Computed values

formula  space group  method  remark  enthalpy of mixing ΔH_mix from the R3̄ end members SrZrO₃ and BaZrO₃ [meV/atom]
ordered Ba₀.₅Sr₀.₅ZrO₃  No. 146  HSE06  doubtful: it includes the strain energy of another functional's geometry  1.614